compound & symmetry & system & method & remark & result \\
\hline
trigonal Al$_3$GaN$_2$P$_2$ & #156 & - & hybrid DFT (HSE06) & doubtful: it includes the strain energy of another functional's geometry & E$_f$ -0.57 eV atom⁻¹ \\
tetragonal Ag$_4$Nb & #87 & -3% biaxial strain in the (001) plane & LAK & - & near-Fermi-level density of states (DOS, window half-width ≈ 0.2 eV) 0.761 states/eV per atom \\